Simulation summary

formula & symmetry & system & theory & result \\
\hline
LiTaSiO$_5$ & No. 15 & - & DFT-HSE06 & calculated bandgap energy 5.45 eV \\
Sc$_3$Zn$_3$O & No. 227 & - & DFT-r2SCAN & volume per atom 15.3 A^3/atom \\
NaNbO$_3$ & No. 161 & - & the study of doping limits (r2SCAN, against HSE06's band edges) & lowest Fermi level attainable by p-type doping, referenced to the VBM 1.63 eV; n-type doping limit below the CBM -0.14 eV \\
orthorhombic MgGeN$_2$ & - & neutral missing nitrogen atom (v$_\text{N}$) & DFT-r2SCAN & change in net magnetic moment per vacancy 1 μ_B \\
LaIr & No. 63 & (010) surface & DFT-r2SCAN & E$_{surf}$ 0.78 J m-2 \\
Cs2Zn3GeSb4 & Ibam & - & DFT-r2SCAN & density ρ 5.34 g/cm^3; E$_{hull}$ (compound itself excluded from the hull) 25 meV per atom; atomization energy per atom 2.30 eV/atom; DOS at the Fermi level 0.27 per eV per atom \\
HgSnAs2 & I-42d & (100) surface & RPBE & ionization potential (IP) 4.78 eV \\
C2O2N2Br2 & P212121 & - & r2SCAN+rVV10 & density ρ 2.82 g/cm^3; E$_{hull}$ (compound itself excluded from the hull) 750 meV per atom; atomization energy per atom 3.99 eV/atom \\